Task: estimate the rev-vdW-DF2 on r2SCAN+rVV10 geometries result for the reaction P-O + HF → P-F + H-O of one molecule with one P-O bond in P2O5-SiO2 glass with an atomic ratio Si:P of 8:1 (model composition Si<sub>32</sub>P<sub>4</sub>O<sub>74</sub>) (for cleavage of one typical 1.57 Å bond between the P under attack (bound to 4 O) and the departing O (bound to 1 P and 1 Si, bond angle 132°)) (remark: barely checked against measurements; the glass is a bond-switching model; other bonds change too; probably about 0.2 eV too low, to judge by coupled cluster on molecules; the highest of 2 saddles; the H passes by way of another atom; a higher saddle may lie on the way).
Answer: energy of the activated complex relative to the free gas and the bare glass 0.95 eV and E<sub>TS</sub> − E(lowest state of the molecule beside the bond) 1.13 eV

Task: estimate the scalar-relativistic Hartree-Fock result for an isolated pair of neutral Ti and Pd atoms (lowest electronic state found, relative to the separate atoms) (remark: not checked against measurements).
Answer: pair interaction energy at an interatomic distance of 2 Å 0.948 eV

Q: What does B2GP-PLYP-D3(BJ)//ωB97X-D3(BJ) give for the Si⁺ + CF<sub>3</sub>⁻ ion-pair channel in electron collisions with gas-phase Si(CF<sub>3</sub>) (remark: not checked against measurements)?
A: The 0 K thermochemical threshold energy is 9.10 eV.

Q: What does ωB97M-V/SMD//B3LYP-D4 give for the third transition state in the aqueous cleavage of the Si-N bond of Si(NH2)2-NH in the ring Si(NH2)2NH(SiH2NH) (a cluster model of silicon nitride) by HF with H3O⁺ (3 further explicit waters, etchant at 1 mol/L, its parts already together, associative path; at this point: Si-N breaks)?
A: The Wiberg bond order between the central Si and the leaving N is 0.15, the IAO charge on the central Si atom is 1.86 e and the leaving-nitrogen IAO charge is -1.02 e.

Q: What does r2SCAN ΔSCF on r2SCAN+rVV10 geometries give for a surface N atom (bonded to 2 Si, and to F of the adsorbate; accepting an H bond from O; 1.4 Å below the adsorbate-free surface's top heavy atom) beside reacted F2 (split into HF (with H from the slab, with no bond to the surface) and F (on N)) on β-Si3N4(0001) with 6.0 OH and 6.0 NH per nm² (coverage 0.67 per nm²) (remark: its lab check passed, but had no case like this; the surface is metastable, as it has a lower form; other products may be lower)?
A: The initial-state contribution to the substrate-referenced nitrogen 1s binding-energy shift is 2.15 eV.

Task: estimate the r2SCAN+rVV10 result for HfCl4 adsorbed on fluorinated anatase TiO2(001), with 4.7 terminal F per nm² (coverage 0.78 per nm², intact) (remark: the real surface's reconstruction is left out).
Answer: sum of the net atomic Bader charges over the adsorbate 0.14 e and change in vacuum level on adsorption 0.08 eV

Q: What does LAK on r2SCAN geometries give for a Zn atom (neighbours O at 1.97, 1.98 and 1.98 Å; nearest metal Zn at 2.79 Å; 1.88 Å from the defect) at an O vacancy (charge +1; the missing O was bonded to 4 Zn; nearest metals Zn at 1.9 Å, Zn at 1.9 Å, Zn at 2.0 Å, Zn at 2.1 Å and Zn at 3.5 Å) in amorphous In-Zn-O with In:Zn = 1:5 (remark: a learned potential made the glass; it may ionize in a larger cell; this form is never the stable one in HSE06)?
A: The N<sub>s</sub>↑ − N<sub>s</sub>↓ in the atom's PAW sphere is 0.038 electrons, the on-site p spin magnetisation within the PAW radius is 0.035 electrons and the local d spin magnetization in the PAW sphere is 0.006 electrons.

Q: What does transition-state theory on ωB97M-V//r2SCAN+rVV10 with a CCSD(T) cluster correction give for the etch step (*O)2Si(OH)2 + HCl(g) → (*O)2SiCl(OH) + H2O(g) (HCl replacing OH) on a-SiO<sub>2</sub> surface, OH coverage 4.1 nm⁻² (initial d(Si–O) = 1.60, 1.63, 1.64, 1.64 Å at one Si site, 1.45 nm² supercell) (remark: r2SCAN+rVV10 missed its lab check on barriers; one patch of a glass that a learned potential made; one site of one small amorphous model; the surface is metastable, as it has a lower form)?
A: The log10 r (r in s⁻¹ per free site) from the gas phase at 1 Torr, 25 °C is -10.1, the log10 r (r in s⁻¹ per free site) from the gas phase at 1 Torr, 250 °C is -4.7, the log10 r (r in s⁻¹ per free site) from the gas phase at 1 Torr, 600 °C is -1.8, the lg(k/s⁻¹) at 25 °C, reactant already adsorbed is -4.7, the lg(k/s⁻¹) at 250 °C, reactant already adsorbed is 2.4 and the lg(k/s⁻¹) at 600 °C, reactant already adsorbed is 6.2.

Q: What does RPBE on rescaled PBEsol geometries give for a free-standing 0.52 nm thick (100) film of Co (space group Fm-3m) (3 atomic layers, 300 K, current along [001]) (remark: not checked against measurements)?
A: The ballistic conductance per unit width at E − E<sub>F</sub> = -0.2 eV is 9.82 G₀/nm, the ballistic conductance per unit width at E − E<sub>F</sub> = -0.1 eV is 9.94 G₀/nm, the ballistic conductance per unit width at E − E<sub>F</sub> = +0.1 eV is 11.8 G₀/nm and the ballistic conductance per unit width at E − E<sub>F</sub> = +0.2 eV is 11.3 G₀/nm.

Q: What does ωB97X-D3(BJ) give for the entrance-channel complex of the gas-phase MoO<sub>2</sub>F<sub>2</sub> + AlI<sub>3</sub> → MoO<sub>2</sub>FI + AlFI<sub>2</sub> exchange reaction (multiplicity = 1)?
A: The Al–F separation for the bond created by the reaction is 4.42 Å and the aluminum-fluorine bond order from Mayer analysis for the bond that the reaction forms is 0.00.

Q: What does rev-vdW-DF2 on r2SCAN+rVV10 geometries give for the reaction In-O + HF → In-F + H-O of one molecule with one In-O bond in non-crystalline In<sub>2</sub>O<sub>3</sub> (one 2.05 Å bond screened for low product energy, nearest neighbours 5 O for the attacked In and 3 In for the leaving O, whose remaining bonds lie 100° and 141° from this one) (remark: the same calculation in r2SCAN+rVV10 missed its lab check on reaction energies; a learned potential made the glass; other bonds change too; the search is unsure in glasses with a metal; the molecule falls apart with no barrier; the attacked bond doesn't fully break)?
A: The product-state energy with the free molecule plus empty glass as the zero of energy (negative = more stable) is -1.06 eV.

Q: What does transition-state theory on r2SCAN+rVV10 (no better than guessing on published processes) give for the initial uptake of Mo(CO)6 after the inhibitor pivalic acid (100 Pa; a full layer wherever it stays) on clean Mo(110) vs. a-Si<sub>3</sub>N<sub>4</sub> bearing 4.3 NH<sub>2</sub>/nm² and 4.3 NH/nm² (at 10 Pa precursor) (remark: this method missed its lab check on sticking probabilities; first steps on ideal surfaces, not a film's selectivity; one patch of a glass that a learned potential made; the limits are for a further step that takes 1 s or no time; the slab has a lower form; this approach missed its lab check on selectivity; uptake on Mo(110) is rough; uptake on Si3N4 is rough)?
A: The lower bound on the uptake rate on Mo(110) relative to that on Si<sub>3</sub>N<sub>4</sub> at 150 °C, as log10 is -3.7 and the upper end of the range of log10(rate on Mo(110) / rate on Si<sub>3</sub>N<sub>4</sub>) for uptake at 150 °C is 9.0.

Q: What does transition-state theory on RPBE with PBEsol's prefactor give for a single Rh adatom at a B step (with a triangular microfacet), with Mg in every second site of its edge, of Rh(111) (remark: the same calculation in r2SCAN+rVV10 missed its lab check on barriers; the adatom is metastable, as it's lower once it enters or rearranges the surface; the added element's arrangement is assumed)?
A: The downhill hop rate across the step edge, per path, 25 °C is 1.6e-05 s⁻¹, the downhill hop rate across the step edge, per path, 100 °C is 0.046 s⁻¹, the downhill hop rate across the step edge, per path, 250 °C is 410 s⁻¹ and the downhill hop rate across the step edge, per path, 400 °C is 64000 s⁻¹.

Task: estimate the r2SCAN + T-matrix result for a magnesium interstitial in cubic C (space group No. 227) (q = +2) (remark: not checked against measurements).
Answer: frequency of resonant phonon scattering 10 THz

Q: What does r2SCAN+rVV10 give for the reaction Si-N + H2O → Si-OH + H-N of one molecule with one Si-N bond in a-SiOCN containing 11 at.% H (Si<sub>40</sub>O<sub>40</sub>N<sub>18</sub>C<sub>10</sub>H<sub>14</sub> cell) (at one 1.68 Å bond picked for a low transition state, with the attacked Si bonded to 3 O and 1 N, and the leaving N to 1 H and 2 Si at angles of 118° and 125° to the bond, in the product) (remark: the glass is a bond-switching model; the attacked bond doesn't fully break)?
A: The d(Si–N) between the attacked and leaving atoms is 1.95 Å, the internuclear distance r between the attacked silicon and the oxygen of the attacking molecule is 1.66 Å, the distance between the attacking molecule's oxygen and the transferring hydrogen is 2.21 Å and the d(N_leaving–H_transferred) is 1.02 Å.

Q: What does harmonic transition-state theory on optB88-vdW//rev-vdW-DF2 give for the reaction cyclo[C(C(C)(CH2))CHCC(C)CHCH]* → CH2C(C)C(CHC)CHCHCC* on Ru(10-11) (remark: the same calculation in rev-vdW-DF2 missed its lab check on barriers)?
A: The log10 k<sub>fwd</sub> (s⁻¹) at 200 °C is 8.1, the log10 k<sub>fwd</sub> (s⁻¹) at 300 °C is 9.0, the log10 k<sub>fwd</sub> (s⁻¹) at 400 °C is 9.7 and the log10 k<sub>r</sub> (s⁻¹) for the reverse reaction at 300 °C is 5.6.

Task: estimate the r2SCAN+rVV10 + spin-orbit coupling result for Rh substitutional at the Pt site of freestanding single-layer 1T-PtS<sub>2</sub> (remark: such values missed their lab check).
Answer: charge-state transition level (+/0) referenced to the VBM -0.26 eV, charge-state transition level (+/0) under the CBM 2.27 eV, (+1/0) transition level referenced to vacuum -6.86 eV, charge-state transition level (0/-) referenced to the VBM 0.70 eV, charge-state transition level (0/-) under the CBM 1.32 eV and (0/-1) transition level referenced to vacuum -5.90 eV

Task: estimate the HSE06 on r2SCAN geometries result for a Ga atom (bonded to 4 O; 3.33 Å from the defect) at an O vacancy holding one H (charge -1; as H on metal; the missing O was bonded to 1 In and 2 Zn; nearest metals Zn at 1.2 Å, In at 1.9 Å, Zn at 2.1 Å, Ga at 3.1 Å and Zn at 3.7 Å) in low-density a-InGaZnO<sub>4</sub> model with ρ = 5.53 g·cm⁻³ (remark: such values missed their lab check; a learned potential made the glass; metals trap two of the electrons, and in HSE06 such forms are almost never as stable as charge +1; includes a lasting rearrangement of the glass; the sign means little, as η is near 1).
Answer: ⁷¹Ga QCC (C_Q) -14.0 MHz

Task: estimate the HSE06 on r2SCAN+rVV10 geometries result for a nitrogen vacancy located in the (10-10) 180° domain wall of wurtzite-structure AlN (zigzag wall with the IDB* structure, biaxial strain ⊥ c = +4%, q = +1, wall area 94 Å²/defect, wall planarity enforced during motion) (remark: not checked against measurements).
Answer: intrinsic domain-wall motion barrier (no defect) for the same wall area 1.975 eV

Q: What does PBEsol on r2SCAN geometries give for an additional copper atom in the amorphous La<sub>2</sub>O<sub>3</sub> matrix (ensemble mean over amorphous models, lowest-energy site in each) (remark: not checked against measurements; a learned potential made the glass)?
A: The charge-state transition level (2+/+) referenced to the VBM is 0.23 eV.

Q: What does CCSD(T)//ωB97X-D3(BJ) give for the gas-phase dissociative electron attachment e⁻ + NHEt → C2H5 + NH⁻ (parent molecule: ethylaminyl radical) (remark: not checked against measurements)?
A: The 0 K thermochemical threshold energy is 2.99 eV.

Task: estimate the r2SCAN (VASP) result for Sb on As's site at the coherent twin boundary on (111) in GaAs (space group F-43m) (a rotation twin, charge 0, relative to its site in the bulk) (remark: not checked against measurements).
Answer: relative energy of the site with local hexagonal stacking 1.2 Å from the fault midplane on the cation-face side -0.019 eV, relative defect energy ΔE at a cubic (k) site 2.1 Å from the fault mid-plane towards the anion-polar face -0.009 eV, site energy ΔE in a cubic stacking environment, 4.5 Å from the centre of the planar defect towards the cation-terminated face -0.001 eV and relative defect energy ΔE at a cubic (k) site 5.3 Å from the fault mid-plane towards the anion-polar face -0.001 eV

Task: estimate the r2SCAN+rVV10 result for wurtzite GaN alloyed with Mg and Nb at 8.33% and 4.17% of the cation sites, respectively (zero pressure, single Ga<sub>42</sub>Mg<sub>4</sub>Nb<sub>2</sub>N<sub>48</sub> SQS realization, lowest switching path found with all atoms free to move independently, 48 f.u.) (remark: not checked against measurements).
Answer: polarization reversal barrier 111.1 meV per formula unit

Q: What does HSE06 give for a copper dopant on an aluminum site in alpha-Al<sub>2</sub>O<sub>3</sub> (charge -1, spin 1/2, about C1 symmetry, nucleus: Al with 6 O at 1.84 to 2.00 Å, 2.77 Å from the atom with the most spin) (remark: the isotropic part lacks core polarization)?
A: The smallest-magnitude principal value of the ²⁷Al hyperfine tensor is -1.13 MHz, the principal ²⁷Al hyperfine coupling of second-largest magnitude is -3.45 MHz and the aluminum-27 A-tensor principal value with the largest magnitude is -3.67 MHz.